With HISS, we obtain for a-Ga₂O₃:H_i (180-atom sample no. 5) (remark: a learned potential made the glass; the activation energy is too high, to judge by measurements) a long-range migration barrier from the deepest site (charge +1) of 1.60 eV.

With r2SCAN + transition-state theory with r2SCAN vibrations, we obtain for Al₂Lu [Fd-3m] (0.2 at.% excess Lu) (remark: this method missed its lab check on diffusion in compounds; a lower path may exist) a Arrhenius activation energy at 300 °C of the net-transport (not tracer) diffusivity of Al of 1.98 eV, a log10 of the net-transport (not tracer) diffusivity of Al in cm²/s at 100 °C of -29.0, a log10 of the net-transport (not tracer) diffusivity of Al in cm²/s at 300 °C of -19.7, a log10 of the net-transport (not tracer) diffusivity of Al in cm²/s at 400 °C of -17.1, a prefactor of the net-transport (not tracer) diffusivity of Al of 0.005 cm²/s and an activation volume of the net-transport (not tracer) diffusivity of Al of 0.67 atomic volumes.

Calculations on gaseous [Au(triaz)]2 (triaz: 1,3-diisopropyltriazenido) with ωB97M-V//PBE0-D3(BJ) yield a ground-state spin multiplicity of 1.

With DFT-LDA, we obtain for perovskite SrTiO₃ with 1 In_Ti and 1 Nb_Ti substitutions in 4 formula units (lowest arrangement found, stress-free, space group P1, pseudocubic axes a ≤ b ≤ c, single domain at 0 K and fixed strain) (remark: the same calculation in r2SCAN+rVV10 missed its lab check; a very soft mode makes the permittivity uncertain along one axis; functionals disagree on how polar it is; the cell is polar, so this may be a frozen ferroelectric's response; omits the quantum motion that keeps real SrTiO3 non-polar) a mean static permittivity of 148, a static permittivity along a of 113, a static permittivity along b of 181 and a static permittivity along c of 149.

With RPBE + defect scattering theory, we obtain for interstitial F in Al3Sc [Pm-3m] (remark: not checked against measurements) a residual resistivity in the dilute limit of 12.2 μΩ cm per at.%.

With ωB97X-D3(BJ), we obtain for the gas-phase ligand exchange MoH2Cp2 + Al(C2H5)3 → MoH(C2H5)Cp2 + AlH(C2H5)2 a reaction entropy at 298 K and 1 bar of -6.3 J/(mol K) and a zero-point contribution to the reaction enthalpy of 1.7 kJ/mol.

With a collision-limit estimate on ωB97M(2)//PBE0-D3(BJ) with Lindemann falloff, we obtain for the gas-phase reaction cyclo[C(CH3)(SiI3)CHCHCHCH] → cyclo[C(CH3)(SiI2)CHCHCHCH] + I (remark: not checked against measurements) a log10 of an upper bound on the rate constant in s⁻¹ (300 °C, in 100 Pa of N2) of -9.6.

With ωB97X-D3(BJ), we obtain for gaseous GaH2Br⁺ (doublet, cation of: bromodihydridogallium) a Hirshfeld charge on the Ga atom of 0.66 e, a Hirshfeld charge on each H atom of -0.03 e, a Hirshfeld charge on the Br atom of 0.39 e, a Hirshfeld spin population on the Ga atom of 0.02, a Hirshfeld spin population on each H atom of 0.02 and a Hirshfeld spin population on the Br atom of 0.94.

With HSE06 on r2SCAN+rVV10 geometries, we obtain for an unsupported 6-cation-layer (001) slab cleaved from ferroelectric o-HfO₂ (Pca21) (polar axis c, with 1 × (F⁻ added on the positive face and O replaced by F on the negative face) per 26 Å² cell) (remark: this method missed its lab check; the k-mesh can miss a band edge) an ionisation energy (from the bulk band edge, polarization's positive face) of 7.54 eV and an ionisation energy (from the bulk band edge, polarization's negative face) of 8.47 eV.

With ωB97X-D3(BJ), we obtain for gaseous NbMe5⁺ (doublet, cation of: pentamethylniobium) a zero-point energy of 4.691 eV.

With PBEsol ΔSCF on r2SCAN+rVV10 geometries, we obtain for a Cl atom (bonded to B, and to Al of the surface; one of 2 alike) of intact adsorbed BCl3 on uncovered (111) face of aluminum (coverage 0.91 per nm²) (remark: its lab check passed, but had no case like this) a core-level Cl 2p3/2 binding energy (from the Fermi level, calibrated to one measured line) of 199.48 eV.

With r2SCAN+rVV10//rev-vdW-DF2, we obtain for NHN* → N₂* + H* on Ru(10-15) (remark: not checked against measurements) a reaction energy (each species adsorbed separately) of -0.28 eV.

With r2SCAN+rVV10, we obtain for the band of the antisymmetric C-H stretch of CH3 bonded to Si (6 modes per cell) at the reacting site after the step Si-H* + SiMe3(NMe2) → Si-SiMe3* + HNMe2 on Si0.5Ge0.5(100)-(2×1), with one H on each dimer atom (1.2 nm² cell) (remark: one random arrangement of the alloy; the product may have lower forms) a mean length of the stretching bonds of 1.094 Å and a Cartesian force constant between the bond's two atoms (along the bond) of 30.1 eV/Å².

Calculations on a vacancy on P's site in zinc-blende AlP [F-43m] (charge +1) with DFT (PBEsol) (remark: a lower structure may have been missed; this charge state may not be the stable one) yield a distance from the vacant site to Al (the 4 nearest Al) of 2.31 Å.

Calculations on the reaction Al(C2H5)* + H* → Al* + C2H6* on Al/Co-terminated CoAl(110) with RPBE//rev-vdW-DF2 (remark: this method puts whole depositions too far uphill) yield a reaction energy (each species adsorbed separately) of 0.89 eV.

Calculations on S at the metal/ceramic-type coincidence boundary joining Ir(111) to the Si-terminated (111) face of 3C-SiC (substituting for Ir 3.4 Å from the interface plane, one solute atom per 0.77 nm², matched at 4:3 surface cells, rotated by 30°, SiC strained by 1.9% and 1.9%) with DFT (r2SCAN) (remark: not checked against measurements; an idealized interface, with no sites tried inside the SiC) yield a segregation energy from a substitutional site in bulk Ir (negative if bound) of -0.13 eV.

Calculations on the wet-etch step in which aqueous F⁻ breaks the Ge-Si bond of the SiGe cluster model Ge(SiH₃)(OH)₂-SiH₃ (6 further explicit waters, etchant at 1 mol/L, direct path with no adduct) with ωB97M-V/SMD//B3LYP-D4 (remark: this method missed its lab check; ωB97M-V's barriers for Ge and SiGe are far above those from measured etch rates) yield a gas-phase electronic part of the Gibbs energy barrier at 25 °C of -9.0 kJ/mol, a continuum solvation part of the Gibbs energy barrier at 25 °C of 72.4 kJ/mol, a zero-point part of the Gibbs energy barrier at 25 °C of 2.2 kJ/mol, a thermal enthalpy part of the Gibbs energy barrier at 25 °C of 0.5 kJ/mol and an entropic (-TΔS) part of the Gibbs energy barrier at 25 °C of 53.8 kJ/mol.

With DFT (r2SCAN), we obtain for a Zn atom (bonded to 4 O; 2.50 Å from the defect) at an O vacancy holding one H (charge +1; as H on metal; the missing O was bonded to 2 Ga and 1 Zn; nearest metals Ga at 1.8 Å, Zn at 1.9 Å, Zn at 2.5 Å, Ga at 3.2 Å and Zn at 3.6 Å) in amorphous GaZnO_x (Ga/Zn = 1/2) (remark: such values missed their lab check; a learned potential made the glass; includes a lasting rearrangement of the glass) a quadrupole coupling C_Q of ⁶⁷Zn of 20.9 MHz and a field-gradient asymmetry η of 0.27.

Calculations on the InH⁻ + I dissociation channel of electron attachment to an isolated InHI molecule with r2SCAN-D4//ωB97X-D3(BJ) (remark: not checked against measurements) yield a thermochemical threshold energy at 0 K of 1.39 eV.

With RPBE//r2SCAN+rVV10, we obtain for a full inhibitor layer of 3-hexyne (bound by hexyne → C6H9* + ½ H2) on clean (111) facet of Pt (1.67 nm² cell, 3.0 molecules per nm²) (remark: r2SCAN+rVV10 missed its lab check on layers' densities and losses) a mean reaction energy per molecule of 0.09 eV and a reaction energy of putting back the most weakly held molecule of 1.51 eV.

Calculations on perovskite CaTiO₃:Sc,F (1 Sc_Ti + 1 F_O per 8 f.u.) (lowest arrangement found, stress-free, space group P1) with DFT (PBEsol) (remark: not checked against measurements) yield a lowest zone-center optical phonon (40-atom cell, no LO-TO splitting) of 74 cm-1 and a highest zone-center optical phonon (40-atom cell, no LO-TO splitting) of 797 cm-1.

With rev-vdW-DF2, we obtain for the I(ad) layer on Sc/Si-terminated ScSi(010) (cell edges c < a < b) (1.16 nm² cell) (remark: at best metastable in rev-vdW-DF2; a forced packing, past saturation; the program warned about an electronic state) a work function (7.7 per nm²) of 5.51 eV and a mean Bader charge per adsorbate (7.7 per nm²) of -0.49 e.

Calculations on RhCl(CO)₂/Rh(211) with optB88-vdW//rev-vdW-DF2 (remark: the same calculation in rev-vdW-DF2 missed its lab check on binding energies; some starts fell apart, so it may be short-lived) yield a harmonic free energy of adsorption at 10 Pa (200 °C) of -2.94 eV, a harmonic free energy of adsorption at 10 Pa (300 °C) of -2.67 eV and a harmonic free energy of adsorption at 10 Pa (400 °C) of -2.40 eV.

Calculations on CN* → C* + N* on Ir(111) with optB88-vdW//rev-vdW-DF2 (remark: not checked against measurements) yield a reaction energy (each species adsorbed separately) of -0.37 eV.

With ωB97M-V/SMD//B3LYP-D4, we obtain for the third intermediate in the aqueous cleavage of the Si-Si bond of SiH2-SiH2 in the ring SiH2(SiH2)3 (a cluster model of amorphous silicon) by F⁻ (3 further explicit waters, etchant at 1 mol/L, associative path; at this point: with the bond broken and a new group on the center) an intrinsic atomic orbital charge on the central Si of 0.90 e and an intrinsic atomic orbital charge on the leaving Si of -0.37 e.

With PBEsol on r2SCAN geometries, we obtain for an extra Ru atom in amorphous La2Si2O7 (charge +3, Fermi level at mid-gap, mean over cells' lowest sites) (remark: not checked against measurements; a learned potential made the glass; the glass settled further in some cells) a solution energy (against bulk Ru) of 3.99 eV and a solution energy (against a free Ru atom) of -3.77 eV.

With DFT (r2SCAN), we obtain for an O atom (bonded to 1 In and 2 Zn; 3.00 Å from the defect) at interstitial H (charge -1; as a hydroxyl; nearest metals Zn at 2.4 Å, Zn at 2.4 Å, Zn at 2.6 Å, In at 2.9 Å and In at 3.0 Å) in amorphous indium gallium zinc oxide with an atomic ratio of In:Ga:Zn = 2:1:2 (remark: such values missed their lab check; a learned potential made the glass; it may ionize in a larger cell; metals trap two of the electrons, and in HSE06 such forms are almost never as stable as charge +1; includes a lasting rearrangement of the glass) a quadrupole coupling C_Q of ¹⁷O of 4.89 MHz and a field-gradient asymmetry η of 0.76.

With DFT (r2SCAN), we obtain for MoP [P-6m2] (WC-type structure, in tension along [2-1-10], other stresses relaxed) a transverse strain (perpendicular to the load and to [0001], at 1% tensile strain) of -0.2 %, a transverse strain (perpendicular to the load and to [0001], at 2.5% tensile strain) of -0.6 %, a transverse strain (perpendicular to the load and to [0001], at 5% tensile strain) of -1.3 %, a transverse strain (perpendicular to the load and to [0001], at 7.5% tensile strain) of -1.9 %, a transverse strain (perpendicular to the load and to [0001], at 10% tensile strain) of -2.7 % and a transverse strain (perpendicular to the load and to [0001], at 12.5% tensile strain) of -3.4 %.

With ωB97M-V/C-PCM//B3LYP-D4, we obtain for Si-H bond cleavage in Si(SiH₃)(SnH₃)(OH)-H (SiGeSn cluster model) by aqueous HF₂⁻ (3 further explicit waters, etchant at 1 mol/L, direct path with no adduct) (remark: this method missed its lab check) a Gibbs energy of the reactant complex relative to the separated reactants (25 °C) of 22.3 kJ/mol, a Gibbs energy of the transition state relative to the separated reactants (Si-F forms, Si-H breaks and 3 H transfers, 25 °C) of 122.1 kJ/mol and a Gibbs energy of the product complex relative to the separated reactants (25 °C) of -56.8 kJ/mol.

With optB88-vdW//rev-vdW-DF2, we obtain for the reaction MoO₂Cl₂* + Al* → MoO₂Cl* + AlCl* on the Mo(321) surface (remark: the same calculation in rev-vdW-DF2 missed its lab check; the barrier may be too low, as DFT didn't follow the whole path) an activation barrier from the separately adsorbed reactants of 0.62 eV.

Calculations on nitrogen substituting for oxygen in amorphous indium gallium zinc oxide (In:Ga:Zn = 2:1:1) (at an O site originally bonded to Zn at 1.92 Å, Zn at 2.02 Å, In at 2.09 Å, In at 2.15 Å, Fermi level at the conduction band minimum, against ½N2 and ½O2) with DFT (r2SCAN) (remark: a learned potential made the glass; not checked against measurements, and a related check on crystals missed; one site in one model) yield a formation energy (charge +1) of 5.29 eV and a formation energy (charge -1) of 3.93 eV.

Calculations on the Tiᵢ defect in rhombohedral AlF₃ with hybrid DFT (HSE06) (remark: a lower state may be missing; this method missed its lab check on levels) yield an emission width at 300 K (electron capture at charge +3) of 0.85 eV.